Calculated properties

CsSbSn in R3m / mBEEF / conduction-band effective mass 0.13 m_0
ordered ZnS0.6Te0.4 in R3m / r²SCAN / hole effective mass (harmonic mean over directions) 0.308 m_0
CNbTa in Fmmm / r2SCAN+SOC / density of electronic states g(E) within roughly 0.2 eV on either side of the Fermi level 0.435 states/eV per atom
Ag3Pt in Pm-3m, +3% uniaxial deformation along [111], cell otherwise fixed / EAM (force field) / lowest ω_opt(Γ) (< 0 if imaginary) 86.32 1/cm
CMo2NTi2 in Imm2 / MACE-MPA-0 (machine-learned potential) / cell volume per atom 12.5 Å³/atom
KNa4CuO2Se in P4/mmm / MACE-MPA-0 (machine-learned potential) / Hill shear modulus 15.80 GPa / Hill Young's modulus EH 40.64 GPa / elastic stiffness coefficient c11 61.46 GPa / elastic stiffness coefficient c12 21.87 GPa / elastic stiffness coefficient c13 14.54 GPa / elastic stiffness coefficient c33 60.66 GPa
AlNbV in Imma / GGA-PBEsol / density of electronic states g(E) within roughly 0.4 eV on either side of the Fermi level 0.875 states/eV per atom
Hf2NPd in R-3m / PET-OMat-S (machine-learned potential) / Hill shear modulus 66.78 GPa / Hill Young's modulus EH 177.2 GPa / elastic stiffness coefficient c11 282.5 GPa / elastic stiffness coefficient c12 105.7 GPa / elastic stiffness coefficient c13 112.5 GPa / elastic stiffness coefficient c33 311.6 GPa
BBaCaFO3 in P-6 / r2SCAN+D3(BJ)-ATM / static dielectric constant 11.9
Sb2SnSrZn in Cmc2_1 / HSE / E_f -0.46 eV atom⁻¹
Au2CdScSi2 in P-6m2 / GGA-PBEsol / lowest ω_opt(Γ) (< 0 if imaginary) 80.34 1/cm
ordered Sr0.5Ca0.5MoO4 in I-4 / RS-DDH / computed band gap Eg 5.87 eV
ilmenite-type zinc metatitanate / GGA-PBEsol / a 5.068 angstrom / unit-cell edge length c 13.84 angstrom / density 5.218 g/cm^3 / average nearest-neighbor distance 1.902 angstrom; vs measured: a = 5.077, c = 13.92 Å (ecandrewsite (ilmenite type), powder), density 5.16 g/cm³
Ag2MgSrZn2 in P-3m1 / HSE03 / computed band gap Eg 0.00 eV
AsNa2Rb in Fm-3m / r2SCANh / computed band gap Eg 1.58 eV
CaIr2O6 in P-31m, at the lattice parameters of BaIr2O6 / MS-B86bl / density of electronic states g(E) within roughly 0.2 eV on either side of the Fermi level 0.591 states/eV per atom / spin polarisation near the Fermi level 57.27 % / maximum site-projected spin moment 0.570 Bohr magnetons
selenium(IV) oxide in Fdd2 / DD-r2SCANH+SOC / computed band gap Eg 4.44 eV
ordered Ga0.25Al0.75As0.5Sb0.5 in P3m1 / MS-B86bl / cell volume per atom 26.6 Å³/atom
Au8Cu3Mn in C2/m / SevenNet-0 (machine-learned potential) / bulk modulus B0 132 GPa
vanadium diboride in R-3m / GGA-PBEsol / elastic stiffness coefficient c13 99.44 GPa / elastic stiffness coefficient c33 740.3 GPa / elastic stiffness coefficient c44 238.9 GPa / ν (Hill average) 0.224 / longitudinal sound velocity vl (polycrystalline) 10.19 km s⁻¹ / polycrystalline shear wave velocity 6.077 km s⁻¹
CaCd2LaSi2 in Imm2 / r²SCAN / cell volume per atom 24.5 Å³/atom
barium yttrium oxide in Fd-3m / GGA-PBEsol (remark: without LO-TO splitting) / highest-frequency Γ mode without LO–TO splitting 557 1/cm
BiBr4S4Sb3 in P1 / PET-OMAD-S+D3(BJ) (machine-learned potential) / Hill shear modulus 18.61 GPa / Hill Young's modulus EH 47.33 GPa / maximum zone-centre phonon frequency ω_max of the modelled cell 307.2 1/cm / ΔE_mix vs. C2/m SbSBr and C2/m BiSBr -1.661 meV atom⁻¹ / ν (Hill average) 0.272
SnFCl in P4/nmm / QSGW / computed band gap Eg 4.45 eV